crystal; symmetry; case; functional; remark; IP [eV]; measured
3R-MoSSe; -; 2D sheet, 1-layer; HSE06; doubtful; 5.69; -
antifluorite Mg2Sn(110) surface; Fm-3m; 9.5 Å thick layer; r2SCAN; -; 3.84; -
YSc2N3(001) surface; Cmcm; 4.7 Å thick layer; r²SCAN+D3(BJ)-ATM; -; 3.18; -
kawazulite (Bi2SeTe2); -; 2D sheet, 3-layer; r2SCAN; -; 5.28; -
15R-ZnS; R3m; (11-20) surface, 7.7 Å film; PBE; -; 6.18; ZnS (phase not stated): ionisation energy = 7.5 eV
InGaZnO4(11-20) surface; R3m; 8.2 Å thick layer; LDA; -; 6.35; -
InBiSb4Se6Te3; -; 2D sheet; PBE; doubtful; 5.18; -
ordered Mg0.75Zn0.25O(11-20) surface; R-3m; 4.5 Å thick layer; r2SCAN; -; 4.41; -
Cs2PtH3F3(110) surface; Fmm2; 9.3 Å thick layer; HSE06; -; 6.34; -
Al3NPAs; Imm2; (010) surface, 3.7 Å film; r2SCAN; -; 5.12; -
rhombohedral CdSnO3(11-20) surface; -; 8.2 Å thick layer; PBE0; -; 8.18; -
Ga4AlAs4Sb; Cm; (010) surface, 8.1 Å film; r²SCAN+rVV10; -; 5.20; -
MnSbS2Br; C2/m; (010) surface, 7.6 Å film; PBEsol; -; 5.17; -
Ba2Te3(110) surface; I41md; 9.4 Å thick layer; HSE06; -; 4.83; -
α-CaF2(111) surface; -; 6.2 Å thick layer; PBE; -; 7.64; CaF2 (Fm-3m): ionisation energy = 11.96 eV (printed as work function, counted from valence band top)
Bi2Sb2SeS3Te2; -; 2D sheet; PBE; -; 5.84; -
ordered Mg0.5Zn0.5Se(11-20) surface; P3m1; 8.2 Å thick layer; PBEsol; -; 6.06; -
HfPt2S6; P-31m; 2D sheet, 2-layer; HSE06@PBE; -; 6.74; -
ordered AlTe0.5Se0.5; R3m; 2D sheet, 1-layer; r²SCAN+rVV10; doubtful; 5.45; -
InAl2BP4(11-20) surface; P3m1; 5.6 Å thick layer; PBEsol; -; 5.03; -
InAlAsP(11-20) surface; P3m1; 4.1 Å thick layer; HSE06@PBE; -; 6.08; -
SnGeN2; Ima2; (010) surface, 11.5 Å film; PBEsol; -; 4.51; -
SiGe; C2/m; (001) surface, 20.1 Å film, hydrogen-capped; HSE06@PBE; -; 4.93; -
2H-MoTe2; P63/mmc; sheet, 3 layers; rev-vdW-DF2; -; 4.99; MoTe2 (P63/mmc): ionisation energy = 4.9 eV ((0001) face, photoemission)